MACE-MPA-0 (machine-learned potential) predicts that substitutional Bi on the Te site (Bi_Te) in Cd1 Hg3 Se2 Te2 in No. 35 (1 in 8) has a substitution energy E_sub of 1.1 eV.
DFT (r2SCAN) predicts that Ge1 O8 Si2 Sn1 in No. 44 (remark: doubtful: the cell and its end members may not have kept one structure) has an E_mix (ref. GeSiO4 and SnSiO4, both I41md) of 24.87 meV per atom.
DFT-PBE predicts that As2 Fe1 Li2 Mn1 O8 in No. 26 (remark: not the ground state) has a ρ_calc of 4.068 g/cm^3, a unit cell dimension a of 6.164 Å, a b of 4.951 Å, a cell length c of 10.77 Å, an average distance from Mn to its 6 nearest neighbors of 2.214 Å and an average distance from Fe to its 6 nearest neighbors of 2.179 Å.
PET-OMAD-S+D3(BJ) (machine-learned potential) predicts that Al7 Ga1 S2 Se3 Te3 in No. 6 has an average volume per atom of 25 Å³ per atom.